AlBAs2 (space group P-4m2) (-3% biaxial strain in the (100) plane, other dimensions held) was studied in PET-OMAD-S (machine-learned potential), where its elastic strain energy equals 24.82 meV/atom and its mean in-plane stress σ_∥ (positive = tensile) equals -7.891 GPa.

Within r2SCAN, O3 Sr1 (space group Aea2) (+1.5% shear deformation between [100] and [010]) is found to have an elastic strain energy of 0.326 meV/atom and a shearing stress (τ) of 0.488 GPa.

Within PBEsol, wurtzite boron monophosphide (uniaxial [0001] strain of -1.2%) is found to have an elastic strain energy of 2.449 meV/atom and an applied uniaxial stress (σ > 0 for tension) of -5.722 GPa.

Within PET-MAD-S 1.6+D3(BJ) (machine-learned potential), Au1 P1 S2 (space group Pm) (+1% isotropic strain within the (100) plane) is found to have an elastic strain energy of 1.274 meV/atom and a mean in-plane stress σ_∥ (positive = tensile) of 0.915 GPa.

α-As2Te3 (space group C2/m) (-2% biaxial strain in the (001) plane) was studied in r2SCAN+D4+SOC, where its elastic strain energy equals 4.573 meV/atom and its mean in-plane stress σ_∥ (positive = tensile) equals -1.298 GPa.

Rb2ZrCl6 (space group R-3) (+3.6% biaxial strain in the (11-20) plane) was studied in rVV10 (remark: doubtful: the cell's symmetry or starting geometry may have kept it from a lower structure), where its elastic strain energy equals 7.219 meV/atom and its mean in-plane stress σ_∥ (positive = tensile) equals 1.068 GPa.

Within r2SCAN-L, T-yttrium orthoniobate (+2.4% isotropic strain within the (001) plane) is found to have an elastic strain energy of 12.93 meV/atom and a mean in-plane stress σ_∥ (positive = tensile) of 7.085 GPa.

Cd3 Se2 Te1 (space group P3m1) (-1.5% isotropic strain within the (0001) plane) was studied in bond-order (force field), where its elastic strain energy equals 3.403 meV/atom and its mean in-plane stress σ_∥ (positive = tensile) equals -1.258 GPa.

Cu3 Sn1 (space group P6_3/mmc) (+1.5% isotropic strain within the (11-20) plane) was studied in HSE06, where its elastic strain energy equals 2.807 meV/atom and its mean in-plane stress σ_∥ (positive = tensile) equals 2.282 GPa.

Within MACE-MPA-0 (machine-learned potential), La1 S4 Tl2 Y1 (space group P2/m) (+0.8% isotropic strain within the (001) plane) is found to have an elastic strain energy of 0.890 meV/atom and a mean in-plane stress σ_∥ (positive = tensile) of 0.625 GPa.

Within r2SCAN, Al3 Ga1 O6 (space group Pc) (uniaxial [010] strain of -2%) is found to have an elastic strain energy of 4.548 meV/atom and an applied uniaxial stress (σ > 0 for tension) of -8.613 GPa.

Mg2 N2 Zn1 (space group I4/mmm) ((100) in-plane biaxial strain of -3.6%, no out-of-plane cell relaxation) was studied in PBEsol, where its elastic strain energy equals 38.30 meV/atom and its mean in-plane stress σ_∥ (positive = tensile) equals -14.88 GPa.

Within SevenNet-l3i5 (machine-learned potential), ilmenite nickel titanium trioxide (space group R-3) (uniaxial [0001] strain of -1.5%) (remark: not the ground state) is found to have an elastic strain energy of 1.296 meV/atom and an applied uniaxial stress (σ > 0 for tension) of -2.653 GPa.

Within r2SCAN, B1 zirconium(III) nitride (+4.5% shear deformation between [001] and [110]) (remark: doubtful) is found to have an elastic strain energy of 8.656 meV/atom.

Pb5CdS5Se (space group P3m1) (+1% uniaxial strain along [0001]) was studied in LDA, where its elastic strain energy equals 0.450 meV/atom and its applied uniaxial stress (σ > 0 for tension) equals 0.605 GPa.

Within r2SCAN+D3(BJ)-ATM, As2 Ga2 In5 P5 (space group R3m) (-1.5% isotropic strain within the (0001) plane) is found to have an elastic strain energy of 5.295 meV/atom and a mean in-plane stress σ_∥ (positive = tensile) of -2.343 GPa.

Within PBEsol, MgYScHfO6 (space group R3) (-3.6% biaxial strain in the (0001) plane, other dimensions held) is found to have an elastic strain energy of 43.48 meV/atom and a mean in-plane stress σ_∥ (positive = tensile) of -17.33 GPa.

Within SevenNet-l3i5 (machine-learned potential), Fe2 Pd1 Pt1 (space group P4/mmm) (+0.8% isotropic strain within the (001) plane) is found to have an elastic strain energy of 1.068 meV/atom and a mean in-plane stress σ_∥ (positive = tensile) of 1.483 GPa.

graphite (carbon) (space group P6_3/mmc) (uniaxial [1-100] strain of +2%) was studied in rVV10, where its elastic strain energy equals 10.39 meV/atom and its applied uniaxial stress (σ > 0 for tension) equals 19.53 GPa.

Within rev-vdW-DF2, Se2 Te1 (space group R-3m) (uniaxial [1-100] strain of +0.5%) is found to have an elastic strain energy of 0.118 meV/atom and an applied uniaxial stress (σ > 0 for tension) of 0.303 GPa.

Within PET-OMAD-S (machine-learned potential), zinc-blende SiGe (space group F-43m) ((111) in-plane biaxial strain of +3.6%, no out-of-plane cell relaxation) is found to have an elastic strain energy of 30.57 meV/atom and a mean in-plane stress σ_∥ (positive = tensile) of 5.910 GPa.

HgMg3Te4 (space group Amm2) (+1% uniaxial strain along [001]) was studied in r2SCAN, where its elastic strain energy equals 0.239 meV/atom and its applied uniaxial stress (σ > 0 for tension) equals 0.228 GPa.

2-MnP4 (space group P-1) (+1% biaxial strain in the (010) plane) was studied in LDA, where its elastic strain energy equals 3.567 meV/atom and its mean in-plane stress σ_∥ (positive = tensile) equals 4.111 GPa.

Br1 Cl2 H1 Rb4 (space group P2/m) (uniaxial [100] strain of -0.5%) was studied in PET-OMAD-S (machine-learned potential), where its elastic strain energy equals 0.037 meV/atom and its applied uniaxial stress (σ > 0 for tension) equals -0.068 GPa.

Within BLYP+D3, antifluorite dicalcium stannide (uniaxial [001] strain of +1%) is found to have an elastic strain energy of 0.593 meV/atom and an applied uniaxial stress (σ > 0 for tension) of 0.559 GPa.

Within r2SCAN, wolframite indium orthotantalate (uniaxial [010] strain of -1%) is found to have an elastic strain energy of 0.647 meV/atom and an applied uniaxial stress (σ > 0 for tension) of -1.716 GPa.

Within PBEsol, Br4 Cs2 Pb1 (space group C2/m) (-1% isotropic strain within the (010) plane) is found to have an elastic strain energy of 0.669 meV/atom and a mean in-plane stress σ_∥ (positive = tensile) of -0.281 GPa.

Mg1 O2 Zn1 (space group P-6m2) (+3% isotropic strain within the (10-10) plane) was studied in PET-OMat-S+D3(BJ) (machine-learned potential), where its elastic strain energy equals 9.960 meV/atom and its mean in-plane stress σ_∥ (positive = tensile) equals 4.608 GPa.

Within rev-vdW-DF2, caesium bismuth bromide (Cs3Bi2Br9) (space group P-3m1) (-3% isotropic strain within the (0001) plane) is found to have an elastic strain energy of 6.638 meV/atom and a mean in-plane stress σ_∥ (positive = tensile) of -0.980 GPa.

Within MACE-MPA-0 (machine-learned potential), Na2 Nb1 O4 Tl1 (space group I-42m) ((001) in-plane biaxial strain of -3%, no out-of-plane cell relaxation) (remark: doubtful: it relaxed to a cell whose proportions differ from the given one's by over 8%) is found to have an elastic strain energy of 11.47 meV/atom and a mean in-plane stress σ_∥ (positive = tensile) of -3.689 GPa.

Na2LiInBr2Cl4 (space group P1) (-1.6% uniaxial strain along [100]) was studied in LDA, where its elastic strain energy equals 0.653 meV/atom and its applied uniaxial stress (σ > 0 for tension) equals -0.538 GPa.

Within r2SCAN, Ge1 Li2 Ra1 Se4 (space group I-42m) (+1.6% isotropic strain within the (001) plane) is found to have an elastic strain energy of 2.744 meV/atom and a mean in-plane stress σ_∥ (positive = tensile) of 1.008 GPa.